Computed values

## ScZrCu2Ga2 [P-6m2], on the lattice of YZrCu2Ga2
r2SCAN+D3(BJ)+SOC results
DOS within ~0.2 eV of E$_F$: 0.692 states/eV per atom

## cubic MoTi$_2$Al [Fm$\bar{3}$m]
GGA-PBEsol results
DOS within ~0.2 eV of E$_F$: 0.716 states/eV per atom
mean Fermi velocity ⟨v$_F$⟩: 3.122 10⁵ m/s

## Nb3Ru4Mo [P4/mmm]
WC results
DOS within ~0.2 eV of E$_F$: 1.335 states/eV per atom

## cubic Y$_2$Ir$_6$B [Fm$\bar{3}$m]
r²SCAN results
DOS within ~0.2 eV of E$_F$: 0.427 states/eV per atom